| Crystal | Case | Method | Remark | IR intensity per cell with the field normal to the surface [km/mol] |
|---|---|---|---|---|
| bare silicon (001) surface with a 2×1 reconstruction | band of the rock of SiH2 bonded to C and Ge (mixed with the rock of CH3 bonded to Si; one mode per cell) at the reacting site after the step SiH3CH3(g) → SiH2CH3* + H* (at neighbouring atoms of two dimers in one row (bare Ge and bare Ge)), 2.4 nm² cell | PBEsol | not checked against measurements; the product may have lower forms | 0.0 |